DFT results

| compound | space group | case | theory | remark | result |
|---|---|---|---|---|---|
| TiN/o-HfO$_2$/TiN stack in short circuit ((001)-oriented Pca2_1 film, Ti-terminated (111) electrodes) | - | 8 cation planes thick, rock-salt TiN strained to fit the film, abrupt single-domain model, polarization counted from cubic fluorite, with 1/2 O removed and 1/2 F added for each outermost cation at its top interface, polarized toward the top interface, planes counted from the interface that the polarization points away from | r²SCAN+rVV10 | not checked against measurements | layer-averaged cation Bader charge (cation layer 1) 2.17 e; layer-averaged cation Bader charge (cation layer 2) 2.65 e; layer-averaged cation Bader charge (cation layer 3) 2.66 e; layer-averaged cation Bader charge (cation layer 4) 2.66 e; layer-averaged cation Bader charge (cation layer 5) 2.66 e; layer-averaged cation Bader charge (cation layer 6) 2.65 e |
| an O vacancy near the interface of amorphous SiO2 on amorphous InGaZnO4 | - | 6.4 Å into the amorphous InGaZnO4 from interface 1 | DFT-r2SCAN | one site in one model; one charge is only metastable; the glass itself may hold the carrier; the defect moves or rebonds away from this site; a lower structure may be missing; the same calculation in HSE06 missed its lab check | defect level (+2/0) above E$_V$ of a-InGaZnO$_4$ 2.22 eV |
| 4H-SiC | - | substitutional arsenic on the silicon site next to a silicon-site vacancy, kk configuration on Si sites, total magnetic moment 2 μ_B for q = -1 and 1 μ_B for q = -2 | DFT-r2SCAN | the spin is unsure | mass-weighted atomic displacement between the relaxed -1 and -2 charge states 0.66 amu^½ Å; largest atomic displacement between the -1 and -2 charge states 0.06 angstrom |
| zinc substituting for aluminum near the interface of amorphous Al$_2$O$_3$ on amorphous InGaZn$_4$O$_7$ | - | 4-coordinated site (all O) in amorphous Al$_2$O$_3$, 0.1 Å away from interface 2 | TASK | one site in one model; shallow levels aren't counted | lowest-formation-energy charge state across the whole amorphous InGaZn$_4$O$_7$ band gap -1 e |
| bare Cu(100) | - | C atom (bonded to O and 2 C, and to Cu of the surface; one of 2 alike) of intact adsorbed acetylacetone (enol), coverage 0.99 per nm² | r²SCAN ΔSCF on r²SCAN+rVV10 geometries | its lab check passed, but had no case like this | E$_B$(C 1s) (E$_F$ = 0, calibrated to one experimental line) 285.00 eV |
| metathesis reaction Sn(CH$_3$)$_3$Cl + Al(CH$_3$)$_3$ → Sn(CH$_3$)$_4$ + Al(CH$_3$)$_2$Cl in the gas phase | - | - | transition-state theory with Eckart tunneling on PW6B95-D3(BJ)//ωB97X-D3(BJ) | not checked against measurements | log10 k$_{HPL}$ at 100 °C (k in cm³/molecule/s) -16.8; log10 k$_{HPL}$ at 200 °C (k in cm³/molecule/s) -16.5; log10 k$_{HPL}$ at 300 °C (k in cm³/molecule/s) -16.2; log10 k$_{HPL}$ at 400 °C (k in cm³/molecule/s) -16.0 |
| AlN | - | interstitial oxygen atom, total magnetic moment 1 μB for q = +1 and 0 μB for q = 0 | HISS | the same atoms are lower as another defect | mass-weighted atomic displacement between the relaxed +1 and 0 charge states 2.69 amu^½ Å; largest atomic displacement between the +1 and 0 charge states 0.40 angstrom |
| hydroxylated m-HfO$_2$($\bar{1}$11) termination (per nm²: 2.3 terminal OH, 2.3 μ-OH, 2.3 H$_2$O) | - | C atom (in C5H7O2; bonded to H and 2 C) of reacted acetylacetone (enol) (split into C5H7O2 (on Hf) and H (on O)), adsorbate coverage of 0.76 per nm² | r²SCAN+rVV10 | other products may be lower | C-H bond distance 1.08 angstrom; length of the shortest carbon–carbon bond 1.40 angstrom; max. C-C bond distance 1.41 angstrom; height above the topmost non-hydrogen atom of the adsorbate-free surface 2.4 angstrom |
| amorphous In-Ga-Zn oxide (In:Ga:Zn = 1:2:1) | - | Ga atom (bonded to 4 O; 3.53 Å from the defect) at interstitial H (charge +1; as a hydroxyl; nearest metals Ga at 2.4 Å, Zn at 2.6 Å, Ga at 2.7 Å, Ga at 3.3 Å and In at 3.4 Å) | LAK on r²SCAN geometries | such values missed their lab check; a learned potential made the glass | C_Q (e²qQ/h) of ⁷¹Ga 12.7 MHz |
| clean, 2×1-reconstructed (001) face of silicon | - | band of the symmetric Si-Cl stretch of Cl bonded to Si (one mode per cell) at the reacting site after the step SiH2Cl2(g) → SiHCl2* + H* (at the two atoms of one dimer (bare Si and bare C)), 2.4 nm² surface cell | DFT-PBEsol | not checked against measurements; the product may have lower forms | absolute IR intensity A per cell (E-field perpendicular to the surface) 14 km/mol |
| HfO$_2$ in the tetragonal P42/nmc structure with Mg replacing 6.25% of the cations, charge-balanced by vacancies on 3.12% of the O sites | - | coherent with the (111) plane of the polar phase at -2% biaxial strain, in its own most stable orientation, one SQS supercell (Hf$_{30}$Mg$_2$O$_{62}$) | DFT (LDA) | not checked against measurements; the tetragonal cell is distorted, and is tetragonal only on average | calculated band gap E$_g$ (counting any defect levels) 4.34 eV |
| clean Pt(111) | - | Si atom (in C2H6Si; bonded to 2 C, and to 2 Pt of the surface) of the adsorbed product of the step SiMe3* → SiMe2* + Me* (earlier: SiMe3(NMe2) dissociates at its bond to NMe2), adsorbate coverage of 0.94 per nm² | PBEsol ΔSCF on r²SCAN+rVV10 geometries | not checked against measurements; the program warned about the relaxation's electronic state; the product may have lower forms | core-level Si 2p3/2 binding-energy shift (relative to Si bonded to N and 3 C in gaseous SiMe3(NMe2), after adding the adsorbate-free surface's work function) -0.47 eV |
| reaction Al(C2H5)2(acac)* → Al(C2H5)2* + acac* on Al/Cu-terminated θ-CuAl2(101) | - | acac: acetylacetonate | r²SCAN+rVV10//rev-vdW-DF2 | this method puts whole depositions too far uphill | reaction energy with each species adsorbed separately 0.32 eV |
| ZrSiO4 | I41/amd | Sb migration by the interstitial mechanism, path: the lowest for long-range travel along one line, charge +3 | DFT-r2SCAN | not checked against measurements | E$_m$(ΔV/V$_0$ = -1.5%, hydrostatic strain) 1.669 eV; E$_m$(ΔV/V$_0$ = +1.5%, hydrostatic strain) 1.752 eV; E$_m$ at -2% biaxial (001) in-plane strain 1.617 eV; migration energy at -1% strain under uniaxial stress along [100], most favorable orientation 1.714 eV; migration energy at +1% strain under uniaxial stress along [100], most favorable orientation 1.740 eV |
| amorphous phase of In-Ga-Zn-O with 1:4:1 cation stoichiometry | - | O atom (bonded to 1 In and 2 Ga at 1.83 to 2.27 Å), quenched sample no. 5, free of defects | LAK on r²SCAN geometries | such values missed their lab check; a learned potential made the glass | C_Q (e²qQ/h) of ¹⁷O 5.02 MHz |
| amorphous In-Zn oxide (In:Zn = 5:1) | - | O atom (bonded to 2 In and 2 Zn at 2.02 to 2.36 Å), defect-free, quenched sample 6 | LAK on r²SCAN geometries | such values missed their lab check; a learned potential made the glass; the sign means little, as η is near 1 | C_Q (e²qQ/h) of ¹⁷O 3.04 MHz |
| beta-Ga$_2$O$_3$ | - | substitutional beryllium on the gallium site next to substitutional carbon on the oxygen site, charge 0, spin 1/2, on the Ga site with 4 O at a mean 1.84 Å and the O site with 3 Ga at a mean 1.87 Å, about C1 symmetry, nucleus: O with 1 Be at 1.67 Å and 3 Ga at 2.00 to 2.09 Å, 2.8 Å from the atom with the most spin | r²SCAN on HSE06 geometries | this charge is never the stable one | eQV_zz/h at the ¹⁷O nucleus -0.66 MHz; Voronoi spin population of the atom 0.027 electrons |
| reaction of Zn(C$_2$H$_5$)$_2$ with H$_2$O$_2$ to form Zn(C$_2$H$_5$)(OOH) and C$_2$H$_6$ in the gas phase | - | - | transition-state theory with Eckart tunneling on PBE0-D3(BJ)//ωB97X-D3(BJ) | the same calculation in ωB97M-V missed its lab check on rates | log10 k$_{HPL}$ at 100 °C (k in cm³/molecule/s) -21.2; log10 k$_{HPL}$ at 200 °C (k in cm³/molecule/s) -19.8; log10 k$_{HPL}$ at 300 °C (k in cm³/molecule/s) -18.9; log10 k$_{HPL}$ at 400 °C (k in cm³/molecule/s) -18.2 |
| interstitial Mo atom located within the sheet of suspended monolayer MoSi$_2$N$_4$ | - | - | r²SCAN+rVV10 + SOC | the same atoms are lower as another defect; such values missed their lab check | E(+/0) - E$_{VBM}$ 0.47 eV; E$_{CBM}$ - E(+/0) 1.43 eV; (+1/0) transition level referenced to vacuum -5.00 eV; E(0/-) - E$_{VBM}$ 2.21 eV; E$_{CBM}$ - E(0/-) -0.31 eV; (0/-1) transition level referenced to vacuum -3.26 eV |
| α-cristobalite SiO$_2$(101) with a single-silanol density of 4.9 nm⁻² | - | those unreacted O-H bonds that were held in place (6 per cell) around the step O-MoCl4* + H2S → O-MoCl3(SH)* + HCl (earlier: MoCl5 binds at O-H and loses Cl as HCl), 1.6 nm² surface cell | finite-field PBEsol | not checked against measurements; each bond is taken as a local mode | ΣI_IR of their stretches (before the step, E ∥ surface normal) 304 km/mol |
| reaction ScCp3* → ScCp2* + (Cp)* on Al/Sc-terminated Al3Sc(111) precovered with 2.5 CH3CH(CH2)CH3 per nm² | - | supercell area of 2.03 nm² | RPBE//rev-vdW-DF2 | the barrier may be too high, as the path starts above the reactants' lowest state; any barrier to entering the layer is left out; only an estimate, as no saddle converged | transition-state energy relative to the gas-phase reactant 1.60 eV |
| rhombohedral BaTiO$_3$ | - | substitutional platinum on the barium site | DD-RSH-CAM | this charge state isn't settled | shortest Pt–O bond length, q = +6 1.93 angstrom; off-centre displacement of the Pt atom at charge +6 1.03 angstrom; shortest Pt–O bond length, q = +5 1.93 angstrom; off-centre displacement of the Pt atom at charge +5 1.05 angstrom; shortest Pt–O bond length, q = +2 1.87 angstrom; off-centre displacement of the Pt atom at charge +2 1.00 angstrom |
| transition state of the gas-phase ligand exchange Ir(acac)(cod) + TiCl4 → Ir(cod)Cl + Ti(acac)Cl3 | - | singlet path, step 1 of 2; acac: acetylacetonate, cod: 1,5-cyclooctadiene | ωB97X-D3(BJ) | - | separation of the titanium and oxygen atoms between which the reaction forms a bond 1.95 angstrom; Mayer bond index of the Ti-O bond that the reaction creates 0.54 |
| zinc-blende SiGe | - | substitutional nickel on the silicon site, an ordered alloy, charge -1, spin 1/2, about Cs symmetry, nucleus: Si with 4 Ge at 2.40 to 2.43 Å, 3.71 Å from the atom with the most spin, mean of 2 alike | PBEsol on HSE06 geometries | not the lowest state that a search found; not HSE06's ground state; the isotropic part lacks core polarization | ²⁹Si a$_{iso}$ -15.1 MHz; ²⁹Si dipolar hyperfine coupling T (A∥ = a$_{iso}$ + 2T) -2.04 MHz |
| amorphous phase of In-Ga-Zn-O with 3:1:1 cation stoichiometry | - | O atom (bonded to 3 In and 1 Ga; 3.99 Å from the defect) at an O vacancy holding one H (charge +1; as H on metal; the missing O was bonded to 2 In and 1 Ga; nearest metals Ga at 1.8 Å, In at 2.1 Å, In at 2.6 Å, In at 3.2 Å and In at 3.7 Å) | HSE06 on r²SCAN geometries | such values missed their lab check; a learned potential made the glass | C_Q (e²qQ/h) of ¹⁷O -2.10 MHz |
| the reaction N2H4* → NH2NH* + H* on Ru(10-15) precovered with 1.8 (Cp) per nm² | - | 1.69 nm² cell | harmonic transition-state theory on r²SCAN+rVV10//rev-vdW-DF2 | the same calculation in rev-vdW-DF2 missed its lab check on clean surfaces' barriers; any barrier to entering the layer is left out | common logarithm of the reaction probability per surface collision from the gas phase at 300 °C, layer blocking not included 0.0 |
| diamond(111), with one F on each top C atom | - | etch step (*C)3CF + F(g) → (*C)2CF2 + *C• (F• breaking the C-C back bond), 0.88 nm² cell | rev-vdW-DF2//r²SCAN+rVV10 | r2SCAN+rVV10 missed its lab check on barriers; its electronic state is in doubt; semilocal DFT tends to lower or remove radicals' barriers | energy barrier for the back reaction 0.61 eV |
| aqueous cleavage of the Al-O bond of [Al(OH)3-OSi(OH)3]⁻ (a cluster model of a silicate of Al) by HF with H3O⁺ | - | extra explicit H2O: 3, etchant: 1 mol/L, preassociated, pathway: metal binds incoming ligand first | ωB97M-V/SMD//B3LYP-D4 | this method missed its lab check; includes the metal's uptake of water; the metal may hold too few waters; forms with a further bridge, which can be much lower, were left out | Gibbs free energy of the reactant complex relative to the separated reactants at 25 °C -54.7 kJ/mol |
| cleavage of the Al–As bond by H3PO4 in water for the AlCl2(H2O)-AsH2 cluster model of AlAs | - | extra explicit waters: 3, etchant: 1 M, path: new group binds to the metal first | r²SCAN-D4/SMD//B3LYP-D4 | this method missed its lab check; includes the metal's uptake of water; the metal may hold too few waters | Gibbs free energy of the reactant complex relative to the separated reactants at 25 °C -10.4 kJ/mol; free energy ΔG at 25 °C of the first activated complex, for transfer of H, taking the separated reactants as zero 2.1 kJ/mol; relative Gibbs free energy of INT1 vs. separated reactants (bond intact, no new non-water group on the metal, 25 °C) -71.8 kJ/mol; Gibbs free energy of TS2 (Al–O bond formation) relative to the separated reactants at 25 °C -22.1 kJ/mol; G(INT2) − G(separated reactants) at 25 °C (bond intact, new non-aqua ligand on the metal) -89.0 kJ/mol; free energy at 25 °C of the third activated complex (cleavage of the Al-As bond) with the separated reactants taken as zero -88.2 kJ/mol |
| 2×1 reconstruction of the clean Ge(001) surface | - | reaction AlCl3(g) → AlCl2* + Cl* (dissociative adsorption; the two halves go to the two atoms of one dimer) at whichever two nearby dimer atoms give the lowest path (bare Ge and bare Ge), 2.56 nm² supercell | r²SCAN+rVV10 | - | Al-Ge internuclear distance across the new bond in the optimized product structure 2.40 angstrom; Cl-Ge internuclear distance across the new bond in the optimized product structure 2.20 angstrom |
| amorphous GaZnO_x (Ga/Zn = 2/1) | - | O atom (bonded to 1 Ga and 2 Zn; 2.80 Å from the defect) at an O vacancy (charge 0; the missing O was bonded to 2 Ga and 1 Zn; nearest metals Ga at 1.5 Å, Ga at 1.6 Å, Zn at 3.3 Å, Ga at 3.3 Å and Ga at 3.5 Å) | DFT-r2SCAN | such values missed their lab check; a learned potential made the glass | C_Q (e²qQ/h) of ¹⁷O 4.72 MHz; quadrupolar asymmetry parameter η$_Q$ 0.86 |
| a free-standing (100) film of 6 cation layers cut from body-centred tetragonal (P42/mnm) ZnO | - | indexed on a 5.5 × 5.5 × 3.3 Å cell, 2×1 cell, with 4 H2O taken up on each face per 36 Å² cell | one-shot HSE06 on r²SCAN+rVV10 orbitals and geometries | not checked against measurements; some molecules are loosely bound and turn easily; sensitive to the arrangement of H; the k-mesh can miss a band edge | ionization energy averaged over both surfaces 7.00 eV; mean of the top- and bottom-surface EAs 4.06 eV; calculated band gap E$_g$ (counting any surface states) 2.93 eV |